Compound & Space group & Functional & Result \\
\hline
C9H16N2O3 & P-1 & r2SCAN+rVV10 shifted to the HSE06 gap & real part of the refractive index at 589 nm with the electric field 52° off the a axis 1.54; real part of the refractive index at 589 nm with the electric field 38° off the a axis 1.67; refractive index at 589 nm for light polarized at 37° to b 1.69 \\
SrMg$_3$Ag$_9$ & C2/m & r2SCAN & 4d-projected local density of states at the Fermi level per eV per strontium atom 0.57; 4d-projected local density of states at the Fermi level per eV per silver atom 0.034 \\
LiPuO$_4$ & P2$_1$/c & r2SCAN+U & max. atomic-sphere spin moment m$_s$ 1.00 μB; avg. spin splitting (VBM − 1 eV to VBM) 0.037 eV; average spin splitting in the lowest 1 eV of unoccupied states 0.032 eV; energy of the lowest competing magnetic order relative to the lowest altermagnetic order -0.1 meV per magnetic atom \\
V$_3$C & Cmcm & r2SCAN & interband ε$_2$ at 0.5 eV 46; interband ε$_2$ at 0.75 eV 44; interband ε$_2$ at 1 eV 43; interband ε$_2$ at 1.25 eV 37; interband ε$_2$ at 1.5 eV 32; interband ε$_2$ at 2 eV 26 \\